DFT results

CsKAuP in Ama2 by r2SCAN → calculated minimum direct band gap 1.328 eV
chalcopyrite beryllium silicon nitride by RS-DDH → calculated minimum direct band gap 5.364 eV